Calculated properties

r²SCAN+rVV10 run on densified SiO2 glass, reaction Si-O + NH3 → Si-NH2 + H-O of one molecule with one Si-O bond, at the bond with the lowest-energy activated complex found (remark: barely checked against measurements; the glass is a bond-switching model; probably about 0.2 eV too low, to judge by coupled cluster on molecules) finished: energy barrier relative to the most stable pre-reaction complex at the bond = 0.87 eV
r²SCAN+rVV10 run on amorphous HfO2 with an OH coverage of 6.7 nm⁻², etch step *Hf + *OH + HCl(g) → *Hf-Cl + H2O(g) (HCl turning OH into H2O), A = 1.19 nm² per surface cell (remark: not checked against measurements; a barrierless path may exist; a higher saddle may lie on the way; a lower path may exist; one patch of a glass that a learned potential made; the saddle covers only a later part of the step) finished: energy barrier from the start of the reaction path = 0.02 eV, E_TS − E_separated reactants = -0.56 eV
r²SCAN+rVV10 run on (0001) surface of β-Si3N4 with 6.0 NH2 nm⁻² and 6.0 NH nm⁻², etch step (*N)2SiF2 + HF(g) → (*N)SiF3 + *NH (HF breaking the Si-N back bond; once the site has reacted with 1 HF; the site also has a dative bond to *NH2), A = 1.50 nm² per surface cell (remark: this method missed its lab check on barriers; a higher saddle may lie on the way) finished: activation energy E_a, referenced to the adsorbed state = 1.11 eV, E_TS − E_separated reactants = 0.22 eV, reverse activation barrier, E_a,rev = 1.25 eV
RPBE//r²SCAN+rVV10 run on otherwise bare Si(001) 2×1 surface whose outermost layer is Ge, reaction BCl* → B* + Cl* (decomposition of an adsorbed fragment; the group's Cl moves to a surface Ge atom that is two bonds from its site) bridging the two atoms of one dimer (Ge and Ge), lateral cell size 2.36 nm² (remark: r2SCAN+rVV10 missed its lab check on barriers; a state with two lone dangling bonds may have a lower, spin-polarized form; the reference surface isn't in its lowest form) finished: energy barrier = 1.49 eV, activation energy of the backward reaction = 0.48 eV
HSE06-D3(BJ)//r²SCAN+rVV10 run on clean Si(111)-2×2 adatom surface, reaction SbCl3(g) → SbCl2* + Cl* (dissociative adsorption; SbCl2 goes to the Si rest atom and Cl to the Si adatom) at an adatom and the nearest rest atom (bare Si and bare Si), lateral cell area of 1.54 nm² (remark: r2SCAN+rVV10 missed its lab check on barriers) finished: E_a (relative to the adsorbed state) = -0.08 eV, E_TS − E(separated reactants) = -1.11 eV, E_a,overall (largest energy increase from any state to a later one) = 0.00 eV
ωB97M-V//r²SCAN+rVV10 run on 2×1-reconstructed diamond(001) surface, otherwise fully H-terminated, reaction C2H4(g) → C2H4* (addition to dangling bonds; one C atom bonds to each site) at the two atoms of one dimer (bare C and bare C), lateral cell area of 1.01 nm² (remark: r2SCAN+rVV10 missed its lab check on barriers) finished: E_a (relative to the adsorbed state) = 1.82 eV, E_TS − E(separated reactants) = 1.57 eV, barrier for the reverse reaction = 4.90 eV, E_a,overall (largest energy increase from any state to a later one) = 1.82 eV
rev-vdW-DF2//r²SCAN+rVV10 run on Ge(001)-(2×1):H, reaction Ga(CH3)3(g) + H* → Ga(CH3)2* + CH4(g) (exchange with a surface group; the two bonds swap partners) at a surface Ge atom, lateral cell area of 2.56 nm² (remark: not checked against measurements) finished: E_a (relative to the adsorbed state) = 0.79 eV, E_TS − E(separated reactants) = 0.39 eV, barrier for the back reaction of the adsorbed products = 1.68 eV, overall energy barrier including desorption (largest rise from any state to a later one) = 0.79 eV
HSE06-D3(BJ)//r²SCAN+rVV10 run on pristine In0.5Ga0.5As(110) surface, etch step *InCl2 + Cl2(g) → *InCl2-Cl + Cl (on 1 As and 1 In), where Cl is shared with In (Cl2 splitting its Cl-Cl bond; once the site has reacted with 2 Cl2), A = 1.46 nm² per surface cell (remark: not checked against measurements; a barrierless path may exist; a lower path may exist; a surface atom is also pulled from its site; the alloy is an ordered stand-in; the saddle may be that of another motion) finished: E_a (relative to an intermediate) = 0.43 eV, E_TS − E_separated reactants = -0.38 eV, E_a,overall (largest rise from any state to a later one) = 0.43 eV
HSE06-D3(BJ)//r²SCAN+rVV10 run on amorphous InGaZnO4 with 6.9 OH/nm², reaction O-H* + O-Ta(NtBu)(NEt2)2* → (O)2Ta(NtBu)(NEt2)* + HNEt2 (later ligand exchange; following O-H* + Ta(NtBu)(NEt2)3 → O-Ta(NtBu)(NEt2)2* + HNEt2; the grafted Ta is bonded to two O of the surface), lateral cell area of 1.16 nm² (remark: r2SCAN+rVV10 missed its lab check on barriers; a higher saddle may lie on the way; a lower path may exist; one patch of a glass that a learned potential made) finished: reaction barrier = 0.99 eV, barrier for the back reaction of the adsorbed products = 0.11 eV, overall energy barrier including desorption (largest rise from any state to a later one) = 1.24 eV
HSE06-D3(BJ)//r²SCAN+rVV10 run on chlorinated alpha-Al2O3(0001), terminal Cl at 5.1 per nm² and bridging OH at 5.1 per nm², reaction O-H* + BCl3 → O-BCl2* + HCl (first ligand exchange), lateral cell size 1.37 nm² (remark: r2SCAN+rVV10 missed its lab check on barriers) finished: forward barrier from the adsorbed state = 1.83 eV, barrier height measured from the separated reactants = 1.56 eV, overall energy barrier including desorption (largest rise from any state to a subsequent one) = 1.83 eV
r²SCAN+rVV10 run on clean (110) surface of Ta, reaction AlMe2(OiPr) → AlMe(OiPr)* + Me* (dissociative adsorption), lateral cell area of 1.23 nm² (remark: this method missed its lab check on barriers; a barrierless path may exist; a lower path may exist; the saddle may be that of another motion) finished: E_a (relative to the adsorbed state) = 0.07 eV, E_TS − E(separated reactants) = -2.92 eV, barrier for the reverse reaction = 0.77 eV
r²SCAN+rVV10 run on Ge(001)-(2×1):H, reaction GeH4(g) + H* → GeH3* + H2(g) (exchange with a surface group; the molecule's Ge atom gives one of its own H atoms to the leaving group, and takes the surface's) at a surface Sn atom next to Ge, lateral cell area of 2.56 nm² (remark: not checked against measurements) finished: E_a (relative to the adsorbed state) = 2.07 eV, E_TS − E(separated reactants) = 1.87 eV, overall energy barrier including desorption (largest rise from any state to a later one) = 2.07 eV
RPBE//r²SCAN+rVV10 run on pristine GaN(10-10) surface, etch step *GaCl + Cl2(g) → *GaCl-Cl + Cl (on 1 N), where Cl is shared with Ga (Cl2 splitting its Cl-Cl bond; once the site has reacted with 1 Cl2), A = 0.99 nm² per surface cell (remark: not checked against measurements; a barrierless path may exist; a higher saddle may lie on the way; a lower path may exist; the saddle covers only a later part of the step) finished: energy barrier from the start of the reaction path = 0.56 eV, E_TS − E_separated reactants = -1.33 eV
HSE06-D3(BJ)//r²SCAN+rVV10 run on fivefold-coordinated site on GaF3(01-12), ligand transfer F* + SiCl(CH3)3 → Cl* + SiF(CH3)3, which hands Cl to a top Ga atom (originally bonded to 5 F), A = 2.01 nm² per surface cell (remark: r2SCAN+rVV10 missed its lab check on barriers; a lower path may exist) finished: activation energy E_a, referenced to the adsorbed state = 0.62 eV, E_TS − E_separated reactants = -0.52 eV, E_TS − E_products(ads) = 0.86 eV
r²SCAN+rVV10 run on CuCl surface with (110) orientation, ligand transfer Cl* + Zn(C2H5)2 → C2H5* + ZnCl(C2H5), which hands C2H5 to a top Cu atom (originally bonded to 3 Cl), A = 1.60 nm² per surface cell (remark: this method missed its lab check on barriers; the saddle may be that of another motion; the whole slab distorted, so it may not be the real surface) finished: activation energy E_a, referenced to the adsorbed state = 0.59 eV, E_TS − E_separated reactants = -0.28 eV, E_TS − E_products(ads) = 0.13 eV
r²SCAN+rVV10 run on clean GaAs(111)A-2×2, reaction Al(CH3)3(g) → Al(CH3)2* + CH3* (dissociative adsorption; Al(CH3)2 goes to the As atom and CH3 to the Ga atom) at two bonded surface atoms (bare Ga and bare As), 1.66 nm² cell (remark: this method missed its lab check on barriers) finished: E_a (relative to the adsorbed state) = 0.14 eV, E_TS − E(separated reactants) = -0.75 eV, barrier for the reverse reaction = 0.58 eV, E_a,overall (largest energy increase from any state to a later one) = 0.14 eV